DFT results

Q: What does r2SCAN meta-GGA give for W2Ca2SrBa3O12 (space group P1, No. 1)?
A: The E_form is -3.1 eV atom⁻¹.